* In5P3Sb2 [Imm2]: r2SCAN meta-GGA longest In bond length in the first coordination shell 2.822 Å
* In2BaO4 [P2_1/m], -0.8% biaxial strain in the (100) plane: r2SCAN meta-GGA longest In bond length in the first coordination shell 2.263 Å, ε⊥ (normal to the (100) plane) 0.532 %
* In2ZrSe3 [P21/m], +1.2% biaxial strain in the (010) plane: r2SCAN+rVV10 longest In bond length in the first coordination shell 3.617 Å, ε⊥ (normal to the (010) plane) -0.328 %
* ordered In0.75Ga0.25S [Cm], -2% biaxial strain in the (100) plane: r2SCAN+D3(BJ) longest In bond length in the first coordination shell 2.762 Å, ε⊥ (normal to the (100) plane) 1.297 %
* InSbF6 [C2/m], +1.5% uniaxial strain along [100]: HSE06 hybrid DFT longest In bond length in the first coordination shell 2.089 Å, mean transverse normal strain 0.112 %
* LaIn2BiSe4 [P2/m], -2.4% biaxial strain in the (010) plane: r2SCAN meta-GGA longest In bond length in the first coordination shell 3.239 Å, ε⊥ (normal to the (010) plane) 1.749 %
* InNaAs [C2/m], +1% biaxial strain in the (001) plane: GGA-PBEsol longest In bond length in the first coordination shell 2.880 Å, ε⊥ (normal to the (001) plane) -1.404 %
* InGaAl3Sb5 [Cm], +1.6% biaxial strain in the (001) plane: r2SCAN meta-GGA longest In bond length in the first coordination shell 2.849 Å, ε⊥ (normal to the (001) plane) -1.412 %
* InSeCl7 [P1], at 4 GPa: HSE06+D3 longest In bond length in the first coordination shell 2.373 Å, ΔV/V -20.77 %
* ordered In2Se0.5S0.5 [Amm2], +1% biaxial strain in the (001) plane: r2SCAN meta-GGA longest In bond length in the first coordination shell 3.190 Å, ε⊥ (normal to the (001) plane) -0.695 %
* Sn4ZnAlIn4Mg2 [I222], -0.5% biaxial strain in the (010) plane: r2SCAN meta-GGA longest In bond length in the first coordination shell 3.331 Å, ε⊥ (normal to the (010) plane) 0.291 %
* In2IrBa [Cmcm], -1% biaxial strain in the (001) plane: r2SCAN meta-GGA longest In bond length in the first coordination shell 3.173 Å
* BiIn2IrO8 [Cmmm], +1.6% biaxial strain in the (001) plane: r2SCAN meta-GGA longest In bond length in the first coordination shell 2.227 Å, ε⊥ (normal to the (001) plane) -0.981 %
* Au2InPd7Sn2 [Cm], at 20 GPa: r2SCAN meta-GGA longest In bond length in the first coordination shell 2.966 Å, ΔV/V -9.887 %
* ordered In0.75Ga0.25As0.5Sb0.5 [Fmm2], -1.5% biaxial strain in the (001) plane: GGA-PBEsol longest In bond length in the first coordination shell 2.771 Å, ε⊥ (normal to the (001) plane) 1.583 %
* ordered CuInS1.5Te0.5 [C2], at 4 GPa: HSE06 hybrid DFT longest In bond length in the first coordination shell 2.710 Å, ΔV/V -5.642 %
* InSc6YN8 [C2/m], +2% biaxial strain in the (001) plane: r2SCAN meta-GGA longest In bond length in the first coordination shell 2.435 Å, ε⊥ (normal to the (001) plane) -1.066 %
* Hf5TiRh8In2 [P2/m], -1.2% biaxial strain in the (100) plane: r2SCAN meta-GGA longest In bond length in the first coordination shell 3.267 Å, ε⊥ (normal to the (100) plane) 1.281 %
* ordered Sc4Al0.5In0.5BiN2 [Imm2]: r2SCAN meta-GGA longest In bond length in the first coordination shell 3.338 Å
* InHf3O [Cmcm], -1.5% biaxial strain in the (001) plane: r2SCAN meta-GGA longest In bond length in the first coordination shell 3.215 Å, ε⊥ (normal to the (001) plane) 1.384 %
* BiAu4In2Sb [Amm2], +0.8% uniaxial strain along [010]: r2SCAN meta-GGA longest In bond length in the first coordination shell 3.237 Å, mean transverse normal strain -0.323 %
* In8Ge3 [C2/m], +2.4% biaxial strain in the (001) plane: GGA-PBEsol longest In bond length in the first coordination shell 3.520 Å
* In2ZnN [Cmcm], -1.5% uniaxial strain along [100]: r2SCAN meta-GGA longest In bond length in the first coordination shell 2.696 Å, mean transverse normal strain 0.402 %
* In5N2Sb3 [Imm2], at 2 GPa: r2SCAN meta-GGA longest In bond length in the first coordination shell 3.377 Å, ΔV/V -3.087 %
* In2B2PAs3 [Cm], +0.75% biaxial strain in the (010) plane: r2SCAN meta-GGA longest In bond length in the first coordination shell 2.638 Å, ε⊥ (normal to the (010) plane) -0.447 %
* GdY2Ag3In3 [Amm2], -0.5% biaxial strain in the (001) plane: GGA-PBEsol longest In bond length in the first coordination shell 3.440 Å, ε⊥ (normal to the (001) plane) 0.423 %
* wolframite InTaO4 [P2/c], -1% biaxial strain in the (010) plane: r2SCAN meta-GGA longest In bond length in the first coordination shell 2.237 Å, ε⊥ (normal to the (010) plane) 1.057 %
* InSn2AgTe4 [P2/m], +1.5% biaxial strain in the (100) plane: r2SCAN meta-GGA longest In bond length in the first coordination shell 3.091 Å, ε⊥ (normal to the (100) plane) -1.720 %
* In2Au5Cu [Pmm2], -2% biaxial strain in the (010) plane: r2SCAN meta-GGA longest In bond length in the first coordination shell 3.127 Å, ε⊥ (normal to the (010) plane) 4.060 %
* GaIn2BNP3 [P1], +1% biaxial strain in the (010) plane: HSE06 hybrid DFT longest In bond length in the first coordination shell 2.672 Å, ε⊥ (normal to the (010) plane) -0.687 %
* Ba3In2Bi4 [C2/m], +1% uniaxial strain along [001]: r2SCAN meta-GGA longest In bond length in the first coordination shell 3.096 Å, mean transverse normal strain -0.304 %
* ordered In0.5Ga0.5BAs2 [P1], -0.75% biaxial strain in the (001) plane: r2SCAN meta-GGA longest In bond length in the first coordination shell 2.538 Å, ε⊥ (normal to the (001) plane) 0.620 %